Calculated properties

formula, case, theory, remark, Bader charge of Rh (ground state) [e], "Bader charge of Rh (with the core hole, counting its charge) [e]", range of the initial-state Rh 3d5/2 shifts over the like atoms (highest less lowest) [eV]
bare Rh(111), "surface Rh atom (bonded to 9 Rh, and to Cl of the adsorbate; level with the adsorbate-free surface's top heavy atom; one of 5 alike) beside reacted SiMeCl3 (split into CH3Cl2Si (on Rh) and Cl (on Rh)), coverage 1.01 per nm²", r2SCAN on r2SCAN+rVV10 geometries, other products may be lower, 0.07, -0.06, 0.10